Calculated properties

Sr- and Nb-codoped o-ZrO2 (Pca2₁), Sr at 6.25% and Nb at 12.5% of the cation sublattice, stress-free, one quasi-random Zr26Nb4Sr2O64 cell, uniform polarization reversal with oxygen crossing the cation planes, through Pbcm by DFT-LDA (remark: the same calculation in r2SCAN+rVV10 missed its lab check; real films switch at far lower fields) => intrinsic coercive field for forward switching, from the steepest slope of the energy path 13.3 MV/cm, backward intrinsic coercive field (maximum-slope estimate from the switching path) 15.9 MV/cm
W/o-Hf0.5Zr0.5O2/W stack in short circuit ((001)-oriented Pca2_1 film, (110)-oriented metal), 8 cation planes thick, ordered alloy, bcc W strained to fit the film, abrupt single-domain model, polarization counted from cubic fluorite, with Ti in place of all the outermost cations at its top interface, polarized toward the top interface by PBEsol with a finer k-mesh on r2SCAN+rVV10 geometries (remark: the same calculation in HSE06 missed its lab check) => EC − EF at the interface that the polarisation points towards 1.87 eV
zinc-blende GaP (F-43m), vacancy of P next to interstitial H, charge -1, Cs symmetry, atom: the defect's H, with 1 Ga as neighbours by DFT (r2SCAN) => single-atom spring constant k_max along the stiffest direction with all other atoms clamped 9.15 eV/Å², middle eigenvalue of the on-site force-constant matrix with all other atoms held fixed 1.29 eV/Å², smallest eigenvalue of the on-site force-constant matrix with all other atoms held fixed 0.97 eV/Å², ΔZPE (H − D, harmonic approximation) 48 meV
polar orthorhombic (Pca21) ZrO2 with Eu on 12.5% of the cation sites and compensating vacancies on 3.12% of the O sites, stress-free, one quasi-random Zr28Eu4O62 cell by r2SCAN+rVV10 (remark: a more distorted form of the stress-free polar phase is lower) => average Bader charge of Eu 2.22 e, average Bader charge of Zr 2.68 e, average Bader charge of O -1.35 e